| compound | space group | method | remark | computed band-gap energy [eV] | lab value |
|---|---|---|---|---|---|
| HgIn2S4 | Fd-3m | HSE | - | 1.4 | band gap 2.0 eV (spinel) |
| potassium hafnium oxide (K4Hf5O12) | P-3m1, no. 164 | HSE | - | 4.7 | - |
| Sb2OS2 | P4/nmm | HSE | - | 0.5 | - |
| CuIn3P2Te2 | P-4m2, no. 115 | HSE | - | 0.8 | - |
| Ga4Sb2S9 | P2_1/m, no. 11 | DD-RSH-CAM with spin-orbit coupling | - | 1.9 | - |
| Zr2VAl3 intermetallic | R-3m, no. 166 | r²SCAN | - | 0.0 | - |
| cesium strontium praseodymium oxide (Cs24SrPr7O24) | Cm, no. 8 | r2SCAN0 | 4f levels left out | 1.5 | - |
| NiIn8Ga7Sb16 | Fmm2 | HSE | - | 0.0 | - |
| PdSc8In7F48 | P-1 | HSE | - | 2.9 | - |
| iron oxide (Fe11O12) | P-1, no. 2 | HSE | - | 1.7 | - |
| Ga15BN16 | Im-3m, no. 229 | r2SCANh | - | 1.3 | - |
| Cu6TaNbS8 | P-4m2 | HSE | - | 2.7 | - |
| lanthanum yttrium scandium oxide (La3YSc4O12) | Pm, no. 6 | HSE | - | 5.9 | - |
| Mg2VN3 | Cmc21 | r2SCAN+rVV10 | - | 2.2 | - |
| lanthanum hafnium selenide (La2HfSe5) | Pnma, no. 62 | r²SCAN | - | 1.1 | - |
| KC3O4N3 | C2/m, no. 12 | HSE | - | 1.5 | - |